Simulation summary

Sc₃CoIn₂ (#123)
functional: HSE
electronic density of states near the Fermi level (within about 0.2 eV): 0.269 states/eV per atom
DOS spin polarization near E_F: 7.29 %
G_H: 50.31 GPa
Young's modulus (Voigt–Reuss–Hill average): 124.5 GPa
single-crystal elastic constant C11: 123.1 GPa
single-crystal elastic constant C12: 56.41 GPa

Pt3Cu5 (R-3m)
functional: r²SCAN
resistivity ρ at 300 K: 8.0 μΩ-cm

Mg2Cd2ZnTe5 (R3m)
functional: GGA-PBEsol
Θ_D (elastic): 175.6 K

In₃Ga₃Al₂P₈ (#160)
functional: HSE
theoretical minimum vertical band gap: 1.781 eV

SrCaBr2 (R-3m)
functional: LDA
electronic density of states near the Fermi level (within about 0.2 eV): 0.613 states/eV per atom
mean Fermi velocity ⟨v_F⟩: 3.467 10⁵ m/s

GeS2 (P3121), -0.75% biaxial strain in the (0001) plane
functional: optB88-vdW
theoretical energy band gap: 1.63 eV
experimental value: unstrained GeS2 (amorphous): optical gap 3.07 eV (298 K, Tauc gap)

Mg₄SSeTe₂ (#160)
functional: LDA
electron effective mass m*: 0.20 mₑ

ordered Sc₀.₂Ga₀.₈N (#87)
functional: r²SCAN
remark: without LO-TO splitting
ω_max(Γ): 659 1/cm

MgZnSn₂As₄ (#82)
functional: HSE
theoretical minimum vertical band gap: 0.945 eV

Cd₃Hg₃Se₂S₄ (#8)
functional: r2SCAN+rVV10
electron effective mass m*: 0.06 mₑ

SrInF₆ (#225)
functional: PET-MAD-S 1.6 (machine-learned potential)
G_H: 15.06 GPa
Young's modulus (Voigt–Reuss–Hill average): 40.69 GPa
single-crystal elastic constant C11: 114.3 GPa
single-crystal elastic constant C12: 10.93 GPa
single-crystal elastic constant C44: 4.34 GPa
Poisson's ratio from the Hill-averaged bulk and shear moduli: 0.351

TaTiGeSi3 (C2)
functional: HISS
cell volume per atom: 14.4 Å3/atom

In₅P₂As₂Sb (#8)
functional: r²SCAN
avg. distance from As to its 4 NNs: 2.649 Å

SrSc2HfO6 (P-3m1)
functional: PET-OMat-S (machine-learned potential)
cell volume per atom: 13.8 Å3/atom

Na₂MgHfTe₄ (#10)
functional: LDA
remark: doubtful: the gap is so narrow that the bands may be crossed or inverted
theoretical energy band gap: 0.07 eV

PbSn4SeTe4 (I4mm)
functional: PET-OMAD-S (machine-learned potential)
remark: without LO-TO splitting
ω_max(Γ): 120 1/cm